Simulation summary

When the water-phase oxidation of Si-Si in the silicon model cluster SiH(SiH3)(OH)-SiH3 by peroxyacetic acid with HF (3 further explicit waters, etchant at 1 mol/L, its parts already together, multistep oxidation) is calculated with r²SCAN-D4/SMD//B3LYP-D4 (remark: this method missed its lab check), the effective activation Gibbs energy at 25 °C (maximum rise above the lowest preceding minimum, reactants included) is 52.6 kJ/mol and the log10 of the pseudo-first-order Eyring rate constant per bond in s⁻¹ at 25 °C and 1 mol/L preassociated etchant is 3.6.
We ran rev-vdW-DF2//r²SCAN+rVV10 on the reaction Si2H6(g) → SiH3* + SiH3* (dissociative adsorption) at the two atoms of one dimer (bare As and bare As) on clean β2(2×4)-reconstructed InAs(001) (the dimer is a top one, 2.96 nm² cell) (remark: r2SCAN+rVV10 missed its lab check on barriers) and found that its barrier height referenced to the adsorbed state is 1.58 eV, its apparent barrier referenced to separated reactants is 1.23 eV, its reverse activation energy is 1.05 eV and its overall energy barrier (largest rise from any state to a later one) is 1.58 eV.
When an ordered monolayer of the phosphonic acid C4H11O3P (R-PO(OH)2 → RPO3H* + ½ H2, R = butyl) on clean Rh(111) single-crystal surface (4.02 molecules per nm², 1 per cell) is calculated with rev-vdW-DF2 (remark: this kind of calculation missed its lab check; such tilts were far too large), the angle between the chain axis and the surface normal is 58 deg.
When the aqueous cleavage of the Si-O bond of SiF-O at a corner of the prism Si6O9, on the edge between its two triangles, whose other corners bear H (a cluster model of SiO2) by acid hydrolysis with H3O⁺ (3 further explicit waters, etchant at 1 mol/L, associative path) is calculated with r²SCAN-D4/SMD//B3LYP-D4 (remark: this method missed its lab check; a structure keeps a stray imaginary mode; probably too high, as the hydronium must stay beside the bond), the effective activation Gibbs energy at 25 °C (maximum rise above the lowest preceding minimum, reactants included) is 102.0 kJ/mol and the log10 of the per-bond transition state theory rate in s⁻¹ at 25 °C in 1 M etchant is -5.1.
We ran r²SCAN+rVV10 on one S atom on free-standing monolayer 1H-WSe2 with one Se vacancy in the upper face (remark: r2SCAN+rVV10 missed the one such barrier measured; bonds of the sheet break open; the atom probably desorbs more easily than it passes) and found that its E_b (from above, from the landing site) is 7.20 eV and its activation energy for crossing the sheet upward from its landing site is 2.39 eV.
When the gas-phase dissociative electron attachment e⁻ + InBr3(OMe2) → InBr2(OMe2)⁻ + Br is calculated with CCSD(T)//ωB97X-D3(BJ) (remark: not checked against measurements), the 0 K thermochemical threshold energy is 0.52 eV.
We ran RPBE//rev-vdW-DF2 on the surface step SiH3CH3* → CH3* + SiH3* on Si-terminated tetragonal MoSi2(112) with a preadsorbed C6H6 coverage of 1.8 nm⁻² (1.65 nm² cell) (remark: the reactant is unbound in this method, so this means little) and found that its energy barrier for the surface reaction from the adsorbed initial state is 1.95 eV.
When the aqueous conversion of [MoO(SO4)(OH)(H2O)3] (distorted octahedral, doublet, ligand bound by 1 sulfuryl O) to [MoO(SO4)(OH)(H2O)2] (octahedral, doublet, ligand bound by 2 sulfuryl O) (balanced by liquid water; ligand, in any protonation state: sulfate) is calculated with r²SCAN-D4/SMD//B3LYP-D4 with no outer waters (remark: not checked against measurements), the standard Gibbs free energy change at 25 °C is 5.0 kJ/mol.
We ran GGA-PBEsol on Tm-doped polar orthorhombic Hf0.5Zr0.5O2 (Pca2₁) with Tm on 12.5% of cation sites and charge-compensating vacancies on 3.12% of O sites (stress-free, one quasi-random Hf14Zr14Tm4O62 cell, single domain, axis 1 the long one and 3 along the polarization as counted from fluorite) (remark: not checked against measurements) and found that its piezoelectric constant e31 is 0.24 C/m², its piezoelectric constant e32 is -1.01 C/m², its piezoelectric constant e15 is 0.25 C/m² and its piezoelectric constant e24 is 0.79 C/m².
We ran r²SCAN ΔSCF on r²SCAN+rVV10 geometries on a surface Al atom (bonded to 3 O, and to F of the adsorbate; 0.2 Å below the adsorbate-free surface's top heavy atom) beside reacted WF6 (split into F5W (on Al and O) and F (on Al)) on bare a-Al2O3 surface (coverage 0.90 per nm²) (remark: its lab check passed, but had no case like this; one small patch, and a learned potential made the glass; its calibration, in a metal, may not carry over; other products may be lower) and found that its BE(Al 2p3/2) relative to E_vac of the surface prior to adsorption (single-line experimental calibration) is 80.50 eV.
When a free-standing (111) film of 10 cation layers cut from polar orthorhombic (Pca21) HfO2 (polar axis c, with 4 H2O taken up on each face and 1 × (H⁺ taken off on the positive face and H⁺ added on the negative face) per 45 Å² cell) is calculated with r²SCAN on r²SCAN+rVV10 geometries (remark: not checked against measurements), the surface energy γ (mean of both faces, relative to the crystal and free H2O at 0 K) is -0.33 J/m2, the excess energy over the bulk monoclinic (P21/c) polymorph and free H2O molecules at 0 K is 15.4 meV per cation, the bulk energy difference ΔE, parent phase minus monoclinic (P21/c) phase is 61.7 meV per cation and the ΔE per cell for H2O uptake by the bare film (ΔE < 0 is favorable) is -11.285 eV.
When a Zn atom (neighbours O at 1.91, 2.02 and 2.03 Å; H at 1.70 Å; nearest metal Zn at 2.79 Å; 1.7 Å from the defect) at an O vacancy holding two H (charge 0; as two H on metals; the missing O was bonded to 1 Ga and 3 Zn; nearest metals Ga at 1.8 Å, Zn at 2.0 Å, Zn at 2.7 Å, Zn at 2.8 Å and Zn at 3.1 Å) in amorphous Ga-Zn-O with Ga:Zn = 1:5 is calculated with r²SCAN (remark: not checked against measurements; a learned potential made the glass; with the core hole its sign may differ), the initial-state ΔBE(Zn 1s) vs. the Zn mean in the defect-free film is 0.43 eV and the initial-state Zn 1s core-level shift (CLS) from the same atom's binding energy in the pristine structure is 0.29 eV.
We ran HSE06 on r²SCAN geometries on an O atom (bonded to 3 Ga at 1.83 to 1.98 Å) (the higher in coupling of 2 such) in amorphous Ga2O3 (defect-free, quenched sample 8) (remark: such values missed their lab check; a learned potential made the glass) and found that its ¹⁷O quadrupolar coupling constant C_Q is 5.67 MHz.
When an adatom of Ni on free-standing monolayer arsenene (buckled honeycomb) is calculated with HSE06 (remark: a hybrid suits the metal reservoir poorly; not checked against measurements), the uncharged-defect formation energy (μ_Ni from bulk fcc Ni) is 1.23 eV.
We ran r²SCAN on a Ga atom (bonded to 4 O at 1.80 to 1.93 Å) in amorphous indium gallium zinc oxide with an atomic ratio of In:Ga:Zn = 1:4:1 (defect-free, quenched sample 7) (remark: such values missed their lab check; a learned potential made the glass) and found that its C_Q(⁷¹Ga) is -29.8 MHz and its quadrupolar asymmetry is 0.45.
When gaseous BaS (name: barium monosulfide) is calculated with G0W0@ωB97X-D3(BJ)//ωB97X-D3(BJ) (remark: not checked against measurements), the ionisation energy of occupied level 2, counted from the highest, degenerate levels grouped is 6.0 eV and the ionisation energy of occupied level 3, counted from the highest, degenerate levels grouped is 15.7 eV.